Computed values

crystal & space group & case & theory & remark & result \\
\hline
BuSH adsorbed on α-quartz SiO2(0001) with 9.7 geminal silanols per nm² & - & molecular adsorbate, areal density 0.70 nm⁻² & HSE06-D3//r2SCAN+rVV10 & the same calculation in r2SCAN+rVV10 missed its lab check & adsorption energy (negative if bound) -0.53 eV \\
4H-SiC & P63mc & Fe on Si's site, 4H polytype, charge +1, spin 3/2, on the hexagonal site of Si, about C3v symmetry, nucleus: Fe with 4 C at 1.94 to 1.95 Å, part of the defect and with the most spin & r2SCAN on HSE06 geometries & the ground state is unsure & net spin on the atom (in its Voronoi cell) 2.913 electrons \\
Pd$_{2}$Si & P$\bar{6}$2m & suspended (0001)-oriented film, 0.9 nm in thickness,, 5 layers of atoms, each face ending in palladium and silicon, cut 1.75 Å above the Pd/Si layer beneath & PBEsol on rescaled r2SCAN geometries & this method missed its lab check on elements' work functions & work function 4.49 eV \\
Si$_{0.5}$Ge$_{0.5}$(100)-2×1 capped with one Cl per dimer atom & - & etch step (*Ge)(*Si)SiCl2 + HCl(g) → (*Ge)SiCl3 + *SiH (HCl breaking the Si-Si back bond; once the site has reacted with 1 Cl2), surface unit cell of 1.22 nm² & HSE06-D3(BJ)//r2SCAN+rVV10 with a ωB97M-V cluster correction & r2SCAN+rVV10 missed its lab check on barriers; includes the strain of a crowded layer; one random arrangement of the alloy & activation barrier (from the adsorbed state) 1.86 eV; transition-state energy (relative to the separated reactants) 1.69 eV; reverse barrier 2.90 eV; overall barrier (largest rise from any state to a later one) 1.86 eV \\
decomposition of adsorbed Al(C$_{2}$H$_{5}$)$_{2}$ to adsorbed Al(C$_{2}$H$_{5}$) and adsorbed C$_{2}$H$_{5}$ on Al/Co-terminated CoAl(110) & - & - & r2SCAN+rVV10//rev-vdW-DF2 & the same calculation in rev-vdW-DF2 missed its lab check; the slab's lower magnetic state isn't used & activation barrier from the adsorbed reactant 0.02 eV \\
silicon (100)-(2×1) with a single fluorine on each dimer atom & - & etch step F2(g) → F (on a further Si and a further Si) + F (on the site's own Si), with the surface's Si-Si parted (the first reaction of F2 near the Si-Si back bond of (*Si)2SiF2; once the site has reacted with 1 F2), surface unit cell of 1.18 nm² & rev-vdW-DF2//r2SCAN+rVV10 & not checked against measurements & adsorption energy before reaction (negative if bound) -0.10 eV; reaction energy (from the separated reactants to the product) -5.71 eV \\
amorphous InGaZnO$_{4}$ with a low mass density of 5.53 g cm⁻³ & - & O vacancy (charge +1; the missing O was bonded to 2 In and 1 Ga; nearest metals In at 2.0 Å, In at 2.2 Å, Ga at 2.8 Å, Zn at 3.8 Å and Zn at 4.0 Å) & LAK on r2SCAN geometries & not checked against measurements; a learned potential made the glass; this form is never the stable one in HSE06 & standard deviation of the whole ESR pattern from In, Ga and H hyperfine splittings 363.0 mT; standard deviation of the whole ESR pattern from In, Ga and H hyperfine splittings (without the nucleus that adds most) 58.3 mT; participation ratio of the spin (as a share of a cell of about 170 atoms) 0.042 \\
the gas-phase reaction Si(CH3)3(NHSi(CH3)3) + SiH3NHSiH3 → Si(CH3)3(N(SiH3)2) + Si(CH3)3(NH2) & - & second reactant: a molecular model of an imide bridge; surface modeled: silicon nitride & ωB97X-D3(BJ) & - & activation entropy at 298 K and 1 bar (from separated reactants, singlet path) -227.2 J/(mol K); zero-point contribution to the activation enthalpy (from separated reactants, singlet path) 13.1 kJ/mol \\
amorphous HfO$_{2}$ with 6.7 OH groups/nm² & - & C atom (bonded to 3 H and C; one of 2 alike) of intact adsorbed AlMe2(OiPr), adsorbate coverage of 0.84 per nm² & r2SCAN ΔSCF on r2SCAN+rVV10 geometries & not checked against measurements; one small patch, and a learned potential made the glass & core-level C 1s binding-energy shift (relative to C bonded to 3 H and C in gaseous AlMe2(OiPr)) -1.07 eV; initial-state part of the C 1s shift (relative to C bonded to 3 H and C in gaseous AlMe2(OiPr)) 0.16 eV; final-state (screening) part of the C 1s shift (relative to C bonded to 3 H and C in gaseous AlMe2(OiPr)) -1.23 eV \\
amorphous Ga$_{2}$O$_{3}$ (a-Ga$_{2}$O$_{3}$) & - & Ga atom (neighbours O at 1.86, 1.92, 1.95, 1.96 and 2.07 Å; nearest metal Ga at 2.87 Å; 4.39 Å from the defect) at interstitial H (charge 0; as a hydroxyl; nearest metals Ga at 2.1 Å, Ga at 2.4 Å, Ga at 2.6 Å, Ga at 2.9 Å and Ga at 3.4 Å) & HSE06 on r2SCAN geometries & not checked against measurements; a learned potential made the glass; this method's Ga and In couplings were 30 to 70% too small in two measured radicals; the isotropic part lacks core polarization; this form is never the stable one in HSE06 & isotropic ⁶⁹Ga hyperfine coupling 24.6 MHz; principal ⁶⁹Ga hyperfine value (smallest in size) 22.9 MHz; principal ⁶⁹Ga hyperfine value (middle in size) 24.0 MHz; principal ⁶⁹Ga hyperfine value (largest in size) 26.9 MHz \\
Cu & Fm$\bar{3}$m & H interstitial at the (111) coherent twin boundary & RPBE on r2SCAN geometries & not checked against measurements & segregation energy (on the lowest site in the fault, negative if bound) -0.019 eV \\
WSi2 & I4/mmm & Sn migration by the interstitial mechanism & optB86b-vdW on r2SCAN geometries & not checked against measurements; a lower, disordered structure isn't counted & migration barrier (within the (001) plane) 2.24 eV; upper bound on the migration barrier (in all three dimensions) 3.47 eV \\